DFT results

one added water molecule (whole or as two hydroxyls) in amorphous In-Ga oxide (In:Ga = 1:5), at a site beside a void where it rests at charge 0 as two hydroxyls, with O bonded to Ga at 1.89 Å, In at 2.20 Å, Ga at 2.26 Å, and O bonded to Ga at 1.93 Å, Ga at 1.94 Å, Fermi level at the conduction band minimum, against water vapour; HSE06 (relaxed in HSE06) (remark: a learned potential made the glass; not checked against measurements, and a related check on crystals missed; without dispersion; one site in one model); energy of formation for charge state 0: -0.80 eV
N on O's site in amorphous In-Ga-Zn oxide (In:Ga:Zn = 4:2:3), at an O site originally bonded to In at 2.05 Å, In at 2.10 Å, In at 2.11 Å, Fermi level at the conduction band minimum, against ½N2 and ½O2; HISS (remark: a learned potential made the glass; not checked against measurements, and a related check on crystals missed; one site in one model); energy of formation for charge state +1: 6.30 eV; energy of formation for charge state -1: 4.30 eV
O-O dimer formed by self-trapped holes (peroxide, defect charge +2) in an amorphous oxide with cation ratio In:Ga:Zn = 5:1:6, on atoms within a few Å of an O site at the top of the valence band, originally bonded to Zn at 1.87 Å, Zn at 1.87 Å, Zn at 1.93 Å, Fermi level at the conduction band minimum, against the perfect film; HISS (remark: a learned potential made the glass; not checked against measurements, and a related check on crystals missed; one site in one model); energy of formation for charge state +2: 3.66 eV
O-O dimer formed by self-trapped holes (peroxide, defect charge +2) in an amorphous oxide with cation ratio In:Ga:Zn = 1:1:4, mean over sites at the top of the valence band, Fermi level at the conduction band minimum, against the perfect film; DD-PBE0 (remark: a learned potential made the glass; not checked against measurements, and a related check on crystals missed); energy of formation for charge state +2: 4.22 eV
Mo(CH3NCH2) adsorbed on the Mo (321) facet; RPBE//rev-vdW-DF2 (remark: the same calculation in rev-vdW-DF2 missed its lab check); formation energy (reference phases: Mo(s), CH4(g), NH3(g), H2(g)): 1.98 eV
cyclo-C(CH2CH3)CH2CH2CH2CH2_ads at the Ru(0001) surface; rev-vdW-DF2 (remark: this method missed its lab check; some starts fell apart, so it may be short-lived); formation energy referenced to gas-phase CH4 and H2: 4.47 eV
interstitial O near the a-HfO2/a-InGaZnO4 interface, 0.5 Å into the amorphous HfO2 from interface 1, bonded to 1 Hf + 1 O + 1 Zn at charge 0, bonded to 1 Hf + 1 In + 1 Zn at charge -2, Fermi level at the VBM of amorphous InGaZnO4, against O2 molecules; HISS (remark: one site in one model; not checked against measurements); formation energy for a defect charge of 0: 0.37 eV
Mo(HBr)(NH2) adsorbed on Mo/N-terminated β-Mo2N(001); rev-vdW-DF2 (remark: this method missed its lab check); formation energy (reference phases: Mo(s), HBr(g), NH3(g), H2(g)): -0.16 eV
CH3CH2CH adsorbed on Si-terminated NiSi2(111); r2SCAN+rVV10//rev-vdW-DF2 (remark: the same calculation in rev-vdW-DF2 missed its lab check); formation energy referenced to gas-phase CH4 and H2: 2.45 eV
Cl on O's site in amorphous In-Ga oxide (In:Ga = 3:1), at an O site originally bonded to Ga at 1.93 Å, In at 2.14 Å, In at 2.16 Å, In at 2.27 Å, Fermi level at the conduction band minimum, against ½Cl2 and ½O2; DD-PBE0 (remark: a learned potential made the glass; not checked against measurements; one site in one model); energy of formation for charge state +1: 2.59 eV
CH3CH(C)NCHC adsorbed on the Ni (111) facet; r2SCAN+rVV10//rev-vdW-DF2 (remark: the same calculation in rev-vdW-DF2 missed its lab check); energy of formation from CH4(g), NH3(g) and H2(g): 6.66 eV
F-doped amorphous Ga-Zn-O (one F_O, Ga:Zn = 1:1), at an O site originally bonded to Ga at 1.79 Å, Zn at 1.90 Å, Zn at 1.95 Å, Fermi level at the conduction band minimum, against ½F2 and ½O2; HISS (remark: a learned potential made the glass; not checked against measurements; one site in one model); energy of formation for charge state +1: 0.08 eV
Rh(PF3) adsorbed on the Rh (111) facet; r2SCAN+rVV10//rev-vdW-DF2 (remark: the same calculation in rev-vdW-DF2 missed its lab check; some starts fell apart, so it may be short-lived; the slab's lower magnetic state isn't used); formation energy (reference phases: Rh(s), HF(g), PH3(g), H2(g)): -1.91 eV
SiClCH3 adsorbed on Si-terminated hexagonal MoSi2(10-11); rev-vdW-DF2 (remark: this method missed its lab check); formation energy with CH4(g), SiH4(g), HCl(g) and H2(g) as reference species: -1.60 eV
N occupying the oxygen site in underdense a-InGaZnO4 (ρ = 5.53 g cm⁻³), at an O site originally bonded to Ga at 1.90 Å, Zn at 2.02 Å, In at 2.11 Å, Zn at 2.12 Å, Fermi level at the conduction band minimum, against ½N2 and ½O2; r2SCAN meta-GGA (remark: a learned potential made the glass; not checked against measurements, and a related check on crystals missed; a single hole may be bound too weakly; one site in one model); energy of formation for charge state 0: 4.69 eV
CH3C(N)NC(CH2)O adsorbed on the Cu (111) facet; RPBE//rev-vdW-DF2 (remark: the same calculation in rev-vdW-DF2 missed its lab check); formation energy with CH4(g), H2O(g), NH3(g) and H2(g) as reference species: 8.26 eV
oxygen interstitial defect in amorphous In-Ga-Zn oxide of metal composition In:Ga:Zn = 4:1:1, at a site where it rests at charge 0 as a peroxide ion, with O bonded to In at 2.21 Å, In at 2.24 Å, and O bonded to In at 2.16 Å, In at 2.19 Å, In at 2.36 Å, Fermi level at the conduction band minimum, against ½O2; DD-PBE0 (remark: a learned potential made the glass; not checked against measurements, and a related check on crystals missed; one site in one model); energy of formation for charge state 0: 0.80 eV; energy of formation for charge state -2: -1.15 eV
Ti(N(CH3)2)Cl2 adsorbed on Si-terminated C54-TiSi2(111) precovered with 17.6 Si per nm², 1.36 nm² cell; optB88-vdW//rev-vdW-DF2 (remark: the same calculation in rev-vdW-DF2 missed its lab check on clean surfaces; the surface itself rearranges; the layer rearranges into a lower form than its reference; the layer has a lower arrangement that the search missed; the search may have missed a lower arrangement of the layer); formation energy with Ti(s), CH4(g), NH3(g), HCl(g) and H2(g) as reference species: -3.29 eV; coverage-induced change in adsorption energy from the clean surface (positive if weaker): -0.33 eV
Ir(PF3)3 adsorbed on IrAl(110) exposing both Al and Ir atoms; RPBE//rev-vdW-DF2 (remark: the same calculation in rev-vdW-DF2 missed its lab check); formation energy (reference phases: Ir(s), HF(g), PH3(g), H2(g)): -4.95 eV
one added water molecule (whole or as two hydroxyls) in amorphous In-Ga-Zn oxide (In:Ga:Zn = 2:1:1), at a site beside a void where it rests at charge 0 as a whole molecule, with O bonded to Zn at 2.11 Å, Fermi level at the conduction band minimum, against water vapour; DD-PBE0 (remark: a learned potential made the glass; not checked against measurements, and a related check on crystals missed; without dispersion; one site in one model); energy of formation for charge state 0: -0.91 eV
F_O in amorphous In-Ga-Zn-O (In:Ga:Zn = 10:1:1), at an O site originally bonded to In at 2.11 Å, In at 2.18 Å, In at 2.20 Å, In at 2.44 Å, Fermi level at the conduction band minimum, against ½F2 and ½O2; DD-PBE0 (remark: a learned potential made the glass; not checked against measurements; one site in one model); energy of formation for charge state +1: -1.40 eV
CHCC adsorbed on Si-terminated TaSi2(10-12); rev-vdW-DF2 (remark: this method missed its lab check; the surface itself rearranges); formation energy referenced to gas-phase CH4 and H2: 3.59 eV
Cl on O's site in amorphous In-Zn oxide (In:Zn = 1:3), at an O site originally bonded to Zn at 1.98 Å, Zn at 2.03 Å, Zn at 2.04 Å, In at 2.06 Å, Fermi level at the conduction band minimum, against ½Cl2 and ½O2; HSE06 hybrid DFT (remark: a learned potential made the glass; not checked against measurements; one site in one model; the ion has left its site, so it's more like an interstitial near a neutral vacancy); energy of formation for charge state -1: 3.05 eV
CH2NCH2 adsorbed on NiSi(111) exposing both Ni and Si atoms; r2SCAN+rVV10//rev-vdW-DF2 (remark: the same calculation in rev-vdW-DF2 missed its lab check); energy of formation from CH4(g), NH3(g) and H2(g): 1.30 eV
SiH2 adsorbed on CoSi2(110) exposing both Co and Si atoms; rev-vdW-DF2 (remark: this method missed its lab check); formation energy referenced to gas-phase SiH4 and H2: -0.74 eV
AlHF adsorbed on CoAl(110) exposing both Al and Co atoms; rev-vdW-DF2 (remark: this method missed its lab check); formation energy with respect to solid Al and gas-phase HF: -3.35 eV
CHC adsorbed on Si-terminated IrSi(011) (axes b < a < c); RPBE//rev-vdW-DF2 (remark: the same calculation in rev-vdW-DF2 missed its lab check); formation energy referenced to gas-phase CH4 and H2: 3.82 eV
SiHCH3 adsorbed on CoSi(100) exposing both Co and Si atoms; optB88-vdW//rev-vdW-DF2 (remark: the same calculation in rev-vdW-DF2 missed its lab check; some starts fell apart, so it may be short-lived); energy of formation from CH4(g), SiH4(g) and H2(g): -0.66 eV
N on O's site in amorphous In-Ga oxide (In:Ga = 2:1), at an O site originally bonded to Ga at 1.83 Å, In at 2.03 Å, In at 2.11 Å, Fermi level at the conduction band minimum, against ½N2 and ½O2; HSE06 (relaxed in HSE06) (remark: a learned potential made the glass; not checked against measurements, and a related check on crystals missed; one site in one model); energy of formation for charge state +1: 5.29 eV; energy of formation for charge state 0: 4.79 eV; energy of formation for charge state -1: 4.33 eV
Al(CH2CHCH2)(CH3) adsorbed on RhAl(110) exposing both Al and Rh atoms; RPBE//rev-vdW-DF2 (remark: the same calculation in rev-vdW-DF2 missed its lab check); formation energy relative to Al(s), CH4(g) and H2(g): 3.18 eV
O_i defect in amorphous In-Zn oxide, cation ratio In:Zn = 1:1, at a site where it rests at charge 0 as a peroxide ion, with O bonded to Zn at 1.99 Å, Zn at 2.16 Å, In at 2.21 Å, and O bonded to Zn at 2.12 Å, Zn at 2.19 Å, In at 2.30 Å, Fermi level at the conduction band minimum, against ½O2; HSE06 hybrid DFT (remark: a learned potential made the glass; not checked against measurements, and a related check on crystals missed; one site in one model); energy of formation for charge state 0: 0.92 eV; energy of formation for charge state -2: -0.15 eV
an O vacancy holding one H in amorphous In-Ga-Zn oxide (In:Ga:Zn = 2:1:2), mean over sites, Fermi level at the conduction band minimum, against ½O2 and ½H2; HISS (remark: a learned potential made the glass; not checked against measurements); energy of formation for charge state +1: 3.52 eV